SCAN+rVV10 predicts that MgHf$_{2}$Zr [P4mm, tetragonal] (remark: doubtful: it includes the strain energy of another functional's geometry) has an E$_{form}$ of 0.02 eV atom⁻¹.

GGA-PBEsol predicts that a neutral missing Zn atom (5-fold site) in Sr$_{2}$Zn$_{3}$Ga$_{5}$ [P$\bar{4}$m2, tetragonal] (calculated in a cell of 30 atoms) has a mean density of states in a window of roughly ±0.4 eV centred on E$_{F}$ of 0.379 states/eV per atom.

r²SCAN+rVV10 gives Zr$_{2}$CoGe$_{2}$ [C2/m, monoclinic] a volume of 16.6 Å3/atom.

SOGGA11 predicts that Nb substituting for Ge in Ni$_{2}$GeO$_{4}$ [Fd$\bar{3}$m, cubic] (1 out of 4) has a cell spin magnetic moment of 15 μB and a largest local spin magnetic moment μ$_{spin}$ of 1.541 μB.

r²SCAN+SOC predicts that a (100)-oriented surface of Sr$_{2}$InSn [P2$_{1}$/m, monoclinic] (18.7 Å thick) has a computed bandgap energy of 0.00 eV.

r²SCAN predicts that SrCu$_{2}$Al$_{3}$ [Cmcm, orthorhombic] has a mean density of states in a window of roughly ±0.4 eV centred on E$_{F}$ of 0.214 states/eV per atom.

HSE predicts that ZrPtS$_{3}$Te [P3m1, trigonal] has a computed max. energy gap near E$_{F}$ of 0.538 eV and a computed E$_{gap}$ (HOMO-LUMO) of 0.538 eV.

HSE predicts that a (001)-oriented surface of BaTeO$_{4}$ [P2$_{1}$/c, monoclinic] (20.3 Å thick) has a computed bandgap energy of 4.29 eV.

GGA-PBEsol predicts that a (010)-oriented surface of Ca$_{3}$Co$_{4}$Ga$_{2}$ [C2/m, monoclinic] (8.2 Å thick) has a mean density of states in a window of roughly ±0.2 eV centred on E$_{F}$ of 0.764 states/eV per atom, a spin polarization P close to the Fermi level of -17.05 % and a largest local spin magnetic moment μ$_{spin}$ of 1.018 μB.

HSE predicts that a (10$\bar{1}$1)-oriented surface of Mg$_{6}$Pt$_{2}$Ag [P$\bar{3}$m1, trigonal] (3.6 Å thick) (remark: doubtful: it includes the strain energy of another functional's geometry) has a surface energy σ of 0.98 J m-2.

MACE-MPA-0 (machine-learned potential) predicts that Ni$_{2}$CuAl [I4/mmm, tetragonal] has an elastic tensor component C$_{44}$ of 121.7 GPa, a Voigt-Reuss-Hill Poisson ratio ν$_{VRH}$ of 0.312, a polycrystalline longitudinal sound velocity of 5.904 km/s, a transverse elastic wave velocity in the polycrystal of 3.088 km/s and a Debye temperature derived from elastic moduli of 453.3 K.

HSE predicts that a neutral Se vacancy (site 1 of 5) in a sheet of V2Sn2S3Se5 (36-atom cell, from the pure elements) (remark: doubtful: it includes the strain energy of another functional's geometry) has a defect formation energy of -3.49 eV.

GGA-PBEsol gives Cu$_{4}$Al$_{2}$InGaO$_{8}$ [C2/m, monoclinic] a computed bandgap energy of 1.23 eV.

GGA-PBEsol predicts that Cl substituting for S (site 1 of 3) in HfSnS$_{3}$Se [P$\bar{1}$, triclinic] (1 out of 12) (remark: doubtful: it includes the strain energy of another functional's geometry) has a substitutional energy of -0.39 eV.

WC gives Zn6SeTe5 [Cm] a computed max. energy gap near E$_{F}$ of 0.829 eV and a computed E$_{gap}$ (HOMO-LUMO) of 0.829 eV.

PET-OMat-S (machine-learned potential) gives a (110)-oriented surface of Co$_{5}$Ga$_{4}$Al [P4/mmm, tetragonal] (8.0 Å thick) a surface energy σ of 1.48 J m-2.

PET-OMat-S (machine-learned potential) predicts that Co3RuCu2Al6 [I4mm] has a B$_{0}$ of 152 GPa.

r²SCAN gives LuVO4 [Cmcm] an a of 5.764 Å, a cell length b of 8.595 Å and a lattice parameter c of 6.924 Å.

HSE predicts that LiTaCoAl [F$\bar{4}$3m, cubic] (remark: doubtful: it includes the strain energy of another functional's geometry) has an E$_{form}$ of -0.22 eV atom⁻¹.

r²SCAN+SOC predicts that a (010)-oriented surface of TiRu$_{6}$Si$_{5}$ [Cmmm, orthorhombic] (6.2 Å thick) has a computed bandgap energy of 0.00 eV.

GGA-PBEsol predicts that neutral B in an interstitial position in V$_{2}$Ru [I4/mmm, tetragonal] (calculated in a cell of 27 atoms) has a mean density of states in a window of roughly ±0.4 eV centred on E$_{F}$ of 0.857 states/eV per atom.

HSE predicts that La$_{3}$Pt$_{2}$Ge$_{2}$ [Immm, orthorhombic] has a computed bandgap energy of 0.00 eV.

r²SCAN gives ScFe$_{4}$P$_{2}$ [P4$_{2}$/mnm, tetragonal] an a of 7.207 Å and a lattice parameter c of 3.523 Å. In the lab, it shows a = 6.962, c = 3.622 Å (Fe4ZrSi2 type).

GGA-PBEsol gives HfNb$_{7}$C$_{6}$Si$_{2}$ [P3m1, trigonal] a mean density of states in a window of roughly ±0.4 eV centred on E$_{F}$ of 0.397 states/eV per atom.